{"formula": "carbon-doped oxide (SiCOH) with two CH3 for every three Si (amorphous Si27C18O45H54 model)", "case": "one CO molecule, at the bottleneck of one simulation cell, centered 1.86 Å from the nearest atom of the unperturbed glass, shortest guest–host contact O···H 2.24 Å", "xc": "transition-state theory on r2SCAN+rVV10", "remark": "not checked against measurements; the glass is a bond-switching model; uncertain by an order of magnitude or more; a real film may be far more permeable", "cell-specific log10 permeability (mol/(m s Pa), dilute gas, T = 25 °C)": -24.0, "cell-specific log10 permeability (mol/(m s Pa), dilute gas, T = 200 °C)": -20.7, "cell-specific log10 permeability (mol/(m s Pa), dilute gas, T = 400 °C)": -19.0}
{"formula": "amorphous carbon hydrogenated to 36 at.% H (model composition C96H54)", "case": "one triplet O2 molecule", "xc": "transition-state theory on r2SCAN+rVV10", "remark": "not checked against measurements; the glass is a bond-switching model; the search can miss sites where the gas takes an electron or reacts; may hold only below about 10^5 Pa; uncertain by an order of magnitude or more; a real film may be far more permeable; in some cells a lower path may be missing, or another electronic state may be lower, or the top is approximate, as no saddle converged", "log10 permeability in mol/(m s Pa) at 25 °C (dilute-gas limit, median of 5 cells)": -37.4}
{"formula": "a-SiOₓ (x = 1.75, Si40O70 model)", "case": "one H2 molecule", "xc": "transition-state theory on PBE0-D3(BJ) on r2SCAN+rVV10 geometries", "remark": "not checked against measurements; the glass is a bond-switching model; uncertain by an order of magnitude or more; a real film may be far more permeable", "log10 permeability in mol/(m s Pa) at 25 °C (dilute-gas limit, median of 5 cells)": -20.2, "log10 permeability in mol/(m s Pa) at 200 °C (dilute-gas limit, median of 5 cells)": -17.5, "log10 permeability in mol/(m s Pa) at 400 °C (dilute-gas limit, median of 5 cells)": -16.1, "log10 permeability in mol/(m s Pa) at 900 °C (dilute-gas limit, median of 5 cells)": -14.6}
{"formula": "hydrogenated amorphous silicon carbide (SiC:H) with 42% H (modelled as Si40C44H60)", "case": "one triplet O2 molecule, at one cell's bottleneck, in a ring of 9 Si and 9 C atoms, centred 1.66 Å from the nearest atom of the undisturbed glass, closest contact O to H 1.87 Å", "xc": "transition-state theory on r2SCAN+rVV10", "remark": "not checked against measurements; the glass is a bond-switching model; the search can miss sites where the gas takes an electron or reacts; uncertain by an order of magnitude or more; a real film may be far more permeable", "cell-specific log10 permeability (mol/(m s Pa), dilute gas, T = 25 °C)": -41.8, "cell-specific log10 permeability (mol/(m s Pa), dilute gas, T = 200 °C)": -32.1, "cell-specific log10 permeability (mol/(m s Pa), dilute gas, T = 400 °C)": -27.2}
{"formula": "amorphous SiOCN with 11% H (modelled as Si40O40N18C10H14)", "case": "one Xe atom, at one cell's bottleneck, in a ring of 9 Si, 2 C, 4 N and 3 O atoms, centred 1.67 Å from the nearest atom of the undisturbed glass, closest contact Xe to H 2.48 Å", "xc": "transition-state theory on r2SCAN+rVV10", "remark": "not checked against measurements; the glass is a bond-switching model; uncertain by an order of magnitude or more; a real film may be far more permeable", "cell-specific log10 permeability (mol/(m s Pa), dilute gas, T = 200 °C)": -42.3, "cell-specific log10 permeability (mol/(m s Pa), dilute gas, T = 400 °C)": -34.0}
{"formula": "carbon-doped oxide (SiCOH) with one CH3 per Si (amorphous Si22C22O33H66 model)", "case": "one CH4 molecule", "xc": "transition-state theory on r2SCAN on r2SCAN+rVV10 geometries", "remark": "not checked against measurements; the glass is a bond-switching model; uncertain by an order of magnitude or more; a real film may be far more permeable; in some cells what the saddle joins is unconfirmed, or the top is approximate, as no saddle converged, or the gas only turns or shifts at the saddle, or a lower path may be missing, or one of the path's saddles is unconfirmed, so the barrier may be too low", "log10 permeability in mol/(m s Pa) at 25 °C (dilute-gas limit, median of 5 cells)": -24.1, "log10 permeability in mol/(m s Pa) at 200 °C (dilute-gas limit, median of 5 cells)": -20.4, "log10 permeability in mol/(m s Pa) at 400 °C (dilute-gas limit, median of 5 cells)": -18.5}
{"formula": "low-k organosilicate glass (SiCOH) with a 1:3 CH3:Si ratio (Si30C10O55H30 supercell)", "case": "one HF molecule, at the bottleneck of one simulation cell, centered 1.54 Å from the nearest atom of the unperturbed glass, shortest guest–host contact H···O 2.21 Å", "xc": "transition-state theory on r2SCAN+rVV10", "remark": "not checked against measurements; the glass is a bond-switching model; uncertain by an order of magnitude or more; a real film may be far more permeable", "cell-specific log10 permeability (mol/(m s Pa), dilute gas, T = 200 °C)": -13.9, "cell-specific log10 permeability (mol/(m s Pa), dilute gas, T = 400 °C)": -13.9}
{"formula": "amorphous Si4O5N2", "case": "one HCl molecule, at one cell's bottleneck, in a ring of 7 Si, 3 N and 4 O atoms, centred 2.14 Å from the nearest atom of the undisturbed glass, closest contact H to O 1.55 Å", "xc": "transition-state theory on r2SCAN+rVV10", "remark": "not checked against measurements; a learned potential made the glass; for the intact gas, which may also react with the glass; a lower path may be missing; the top is approximate, as no saddle converged; uncertain by an order of magnitude or more; a real film may be far more permeable", "cell-specific log10 permeability (mol/(m s Pa), dilute gas, T = 25 °C)": -63.0, "cell-specific log10 permeability (mol/(m s Pa), dilute gas, T = 200 °C)": -45.6, "cell-specific log10 permeability (mol/(m s Pa), dilute gas, T = 400 °C)": -36.7, "cell-specific log10 permeability (mol/(m s Pa), dilute gas, T = 900 °C)": -27.7}
{"formula": "amorphous Al2SiO5 network", "case": "one H2O molecule, in the ring of 4 Al, 2 Si and 6 O forming one cell's limiting constriction, whose centre lies 1.54 Å from the nearest atom of the undistorted network, shortest contact 1.48 Å for H···O", "xc": "transition-state theory on r2SCAN+rVV10", "remark": "not checked against measurements; a learned potential made the glass; bonds of the glass change; may hold only below about 10^-7 Pa; for the intact gas, which may also react with the glass; a lower path may be missing; uncertain by an order of magnitude or more; a real film may be far more permeable", "cell-specific log10 permeability (mol/(m s Pa), dilute gas, T = 25 °C)": -25.4}
{"formula": "Si28B6P4O75 glass (a borophosphosilicate with Si, B and P in the atomic proportions 14:3:2)", "case": "one Xe atom, at the bottleneck of one simulation cell, centered 1.57 Å from the nearest atom of the unperturbed glass, shortest guest–host contact Xe···O 2.83 Å", "xc": "transition-state theory on r2SCAN+rVV10", "remark": "not checked against measurements; the glass is a bond-switching model; a lower path may be missing; uncertain by an order of magnitude or more; a real film may be far more permeable", "cell-specific log10 permeability (mol/(m s Pa), dilute gas, T = 25 °C)": -55.6, "cell-specific log10 permeability (mol/(m s Pa), dilute gas, T = 200 °C)": -40.4, "cell-specific log10 permeability (mol/(m s Pa), dilute gas, T = 400 °C)": -32.7, "cell-specific log10 permeability (mol/(m s Pa), dilute gas, T = 900 °C)": -24.9}
{"formula": "a-BN (sp²)", "case": "one HF molecule", "xc": "transition-state theory on r2SCAN+rVV10", "remark": "not checked against measurements; the glass is a bond-switching model; may hold only below about 10^2 Pa; for the intact gas, which may also react with the glass; may be too low, as a cell with no path isn't counted; uncertain by an order of magnitude or more; a real film may be far more permeable; in some cells the gas reacts beyond the saddle", "log10 permeability in mol/(m s Pa) at 25 °C (dilute-gas limit, median of 2 cells)": -35.3}
{"formula": "amorphous Al3O3N", "case": "one He atom, at one cell's bottleneck, in a ring of 4 Al, 1 N and 3 O atoms, centred 0.97 Å from the nearest atom of the undisturbed glass, closest contact He to O 1.87 Å", "xc": "transition-state theory on r2SCAN+rVV10", "remark": "not checked against measurements; a learned potential made the glass; bonds of the glass change; uncertain by an order of magnitude or more; a real film may be far more permeable", "cell-specific log10 permeability (mol/(m s Pa), dilute gas, T = 25 °C)": -51.4, "cell-specific log10 permeability (mol/(m s Pa), dilute gas, T = 200 °C)": -37.3, "cell-specific log10 permeability (mol/(m s Pa), dilute gas, T = 400 °C)": -30.2}
{"formula": "amorphous ZrO2", "case": "one Ar atom", "xc": "transition-state theory on r2SCAN+rVV10", "remark": "not checked against measurements; a learned potential made the glass; uncertain by an order of magnitude or more; a real film may be far more permeable; in some cells a lower path may be missing, or what the saddle joins is unconfirmed, or the barrier is only a lower bound for its path", "log10 permeability in mol/(m s Pa) at 25 °C (dilute-gas limit, median of 5 cells)": -104.1, "log10 permeability in mol/(m s Pa) at 200 °C (dilute-gas limit, median of 5 cells)": -71.0, "log10 permeability in mol/(m s Pa) at 400 °C (dilute-gas limit, median of 5 cells)": -54.2}
{"formula": "Si32C16O48H32 supercell representing OSG (SiCOH) with one CH2 bridge per three oxygen bridges", "case": "one Cl2 molecule", "xc": "transition-state theory on rev-vdW-DF2 on r2SCAN+rVV10 geometries", "remark": "not checked against measurements; the glass is a bond-switching model; for the intact gas, which may also react with the glass; may be too low, as a cell with no path isn't counted; uncertain by an order of magnitude or more; a real film may be far more permeable; in some cells one of the path's saddles is unconfirmed, so the barrier may be too low", "log10 permeability in mol/(m s Pa) at 200 °C (dilute-gas limit, median of 2 cells)": -41.1, "log10 permeability in mol/(m s Pa) at 400 °C (dilute-gas limit, median of 2 cells)": -33.6}
{"formula": "amorphous hydrogenated silicon carbonitride (a-SiCN:H) containing 39 at.% hydrogen (Si36N22C28H54 model)", "case": "one triplet O2 molecule, one cell's bottleneck, 12 Si/5 C/7 N ring, center 1.47 Å from nearest pristine-glass atom, min. contact 2.00 Å (O–H)", "xc": "transition-state theory on r2SCAN+rVV10", "remark": "not checked against measurements; the glass is a bond-switching model; the search can miss sites where the gas takes an electron or reacts; uncertain by an order of magnitude or more; a real film may be far more permeable", "cell-specific log10 permeability (mol/(m s Pa), dilute gas, T = 25 °C)": -34.1, "cell-specific log10 permeability (mol/(m s Pa), dilute gas, T = 200 °C)": -27.2, "cell-specific log10 permeability (mol/(m s Pa), dilute gas, T = 400 °C)": -23.6}
{"formula": "silicon oxycarbide (amorphous, 9 at% C, 0 at% H, model formula Si42C10O64)", "case": "one HF molecule", "xc": "transition-state theory on r2SCAN+rVV10", "remark": "not checked against measurements; the glass is a bond-switching model; for the intact gas, which may also react with the glass; uncertain by an order of magnitude or more; a real film may be far more permeable; in some cells a lower path may be missing, or one of the path's saddles is unconfirmed, so the barrier may be too low", "log10 permeability in mol/(m s Pa) at 200 °C (dilute-gas limit, median of 5 cells)": -13.4, "log10 permeability in mol/(m s Pa) at 400 °C (dilute-gas limit, median of 5 cells)": -13.9, "log10 permeability in mol/(m s Pa) at 900 °C (dilute-gas limit, median of 5 cells)": -14.2}
{"formula": "phosphosilicate glass with one P to eight Si (modelled as Si32P4O74)", "case": "one CH4 molecule, at one cell's bottleneck, centred 2.82 Å from the nearest atom of the undisturbed glass, closest contact H to O 2.44 Å", "xc": "transition-state theory on r2SCAN+rVV10", "remark": "not checked against measurements; the glass is a bond-switching model; bonds of the glass change; the gas only turns or shifts at the saddle; counted from a lower form of the glass; one of the path's saddles is unconfirmed, so the barrier may be too low; uncertain by an order of magnitude or more; a real film may be far more permeable", "cell-specific log10 permeability (mol/(m s Pa), dilute gas, T = 25 °C)": -37.6, "cell-specific log10 permeability (mol/(m s Pa), dilute gas, T = 200 °C)": -29.3, "cell-specific log10 permeability (mol/(m s Pa), dilute gas, T = 400 °C)": -25.0, "cell-specific log10 permeability (mol/(m s Pa), dilute gas, T = 900 °C)": -20.5}
{"formula": "fluorosilicate glass (SiOF) with 7% F (modelled as Si36F8O68)", "case": "one H2O molecule, at one cell's bottleneck, in a ring of 8 Si and 8 O atoms, centred 2.32 Å from the nearest atom of the undisturbed glass, closest contact H to O 1.85 Å", "xc": "transition-state theory on r2SCAN+rVV10", "remark": "not checked against measurements; the glass is a bond-switching model; may hold only below about 10^4 Pa; uncertain by an order of magnitude or more; a real film may be far more permeable", "cell-specific log10 permeability (mol/(m s Pa), dilute gas, T = 25 °C)": -13.8}
{"formula": "amorphous SiO2 of low density", "case": "one HF molecule, at one cell's bottleneck, in a ring of 11 Si and 11 O atoms, centred 2.4 Å from the nearest atom of the undisturbed glass, closest contact H to O 1.67 Å", "xc": "transition-state theory on r2SCAN+rVV10", "remark": "not checked against measurements; the glass is a bond-switching model; may hold only below about 10^4 Pa; one of the path's saddles is unconfirmed, so the barrier may be too low; uncertain by an order of magnitude or more; a real film may be far more permeable", "cell-specific log10 permeability (mol/(m s Pa), dilute gas, T = 25 °C)": -12.8}
{"formula": "amorphous silicon nitride with 20 at.% incorporated H (SiN:H, simulated as Si44N62H26)", "case": "one Kr atom", "xc": "transition-state theory on r2SCAN on r2SCAN+rVV10 geometries", "remark": "not checked against measurements; the glass is a bond-switching model; uncertain by an order of magnitude or more; a real film may be far more permeable", "log10 permeability in mol/(m s Pa) at 25 °C (dilute-gas limit, median of 5 cells)": -92.6, "log10 permeability in mol/(m s Pa) at 200 °C (dilute-gas limit, median of 5 cells)": -63.8, "log10 permeability in mol/(m s Pa) at 400 °C (dilute-gas limit, median of 5 cells)": -49.2}
{"formula": "amorphous SiBCN with 8% H (modelled as Si28B24N54C8H10)", "case": "one CO molecule", "xc": "transition-state theory on r2SCAN on r2SCAN+rVV10 geometries", "remark": "not checked against measurements; the glass is a bond-switching model; may hold only below about 10^4 Pa; for the intact gas, which may also react with the glass; may be too low, as a cell with no path isn't counted; uncertain by an order of magnitude or more; a real film may be far more permeable", "log10 permeability in mol/(m s Pa) at 25 °C (dilute-gas limit, median of 4 cells)": -37.3}
{"formula": "hydrogenated amorphous silicon carbonitride (SiCN:H) with 21% H (modelled as Si46N32C26H28)", "case": "one He atom, at one cell's bottleneck, in a ring of 8 Si, 4 C and 4 N atoms, centred 1.65 Å from the nearest atom of the undisturbed glass, closest contact He to H 1.86 Å", "xc": "transition-state theory on r2SCAN+rVV10", "remark": "not checked against measurements; the glass is a bond-switching model; uncertain by an order of magnitude or more; a real film may be far more permeable", "cell-specific log10 permeability (mol/(m s Pa), dilute gas, T = 25 °C)": -21.8, "cell-specific log10 permeability (mol/(m s Pa), dilute gas, T = 200 °C)": -18.6, "cell-specific log10 permeability (mol/(m s Pa), dilute gas, T = 400 °C)": -17.0}
{"formula": "amorphous GeS2 network", "case": "one Ar atom", "xc": "transition-state theory on r2SCAN on r2SCAN+rVV10 geometries", "remark": "not checked against measurements; a learned potential made the glass; uncertain by an order of magnitude or more; a real film may be far more permeable; in some cells the top is approximate, as no saddle converged, or what the saddle joins is unconfirmed, or the barrier is only a lower bound for its path", "log10 permeability in mol/(m s Pa) at 25 °C (dilute-gas limit, median of 5 cells)": -27.3, "log10 permeability in mol/(m s Pa) at 200 °C (dilute-gas limit, median of 5 cells)": -22.3, "log10 permeability in mol/(m s Pa) at 400 °C (dilute-gas limit, median of 5 cells)": -19.7}
{"formula": "amorphous TiSi2O6 network", "case": "one H2 molecule", "xc": "transition-state theory on PBE0-D3(BJ) on r2SCAN+rVV10 geometries", "remark": "not checked against measurements; a learned potential made the glass; uncertain by an order of magnitude or more; a real film may be far more permeable", "log10 permeability in mol/(m s Pa) at 25 °C (dilute-gas limit, median of 5 cells)": -19.8, "log10 permeability in mol/(m s Pa) at 200 °C (dilute-gas limit, median of 5 cells)": -17.3, "log10 permeability in mol/(m s Pa) at 400 °C (dilute-gas limit, median of 5 cells)": -16.0, "log10 permeability in mol/(m s Pa) at 900 °C (dilute-gas limit, median of 5 cells)": -14.6}
{"formula": "H12Si108 model of a-Si:H with 10% H", "case": "one N2 molecule", "xc": "transition-state theory on rev-vdW-DF2 on r2SCAN+rVV10 geometries", "remark": "not checked against measurements; a learned potential made the glass; for the intact gas, which may also react with the glass; may be too low, as a cell with no path isn't counted; uncertain by an order of magnitude or more; a real film may be far more permeable; in some cells the gas is partly an ion, which semilocal DFT favours", "log10 permeability in mol/(m s Pa) at 25 °C (dilute-gas limit, median of 3 cells)": -56.5, "log10 permeability in mol/(m s Pa) at 200 °C (dilute-gas limit, median of 3 cells)": -41.3, "log10 permeability in mol/(m s Pa) at 400 °C (dilute-gas limit, median of 3 cells)": -33.6}
{"formula": "amorphous SiOₓ with x = 1.5 (modelled as Si44O66)", "case": "one H2O molecule, at one cell's bottleneck, in a ring of 6 Si and 6 O atoms, centred 2.13 Å from the nearest atom of the undisturbed glass, closest contact H to O 1.79 Å", "xc": "transition-state theory on r2SCAN+rVV10", "remark": "not checked against measurements; the glass is a bond-switching model; uncertain by an order of magnitude or more; a real film may be far more permeable", "cell-specific log10 permeability (mol/(m s Pa), dilute gas, T = 200 °C)": -23.4, "cell-specific log10 permeability (mol/(m s Pa), dilute gas, T = 400 °C)": -21.0, "cell-specific log10 permeability (mol/(m s Pa), dilute gas, T = 900 °C)": -18.4}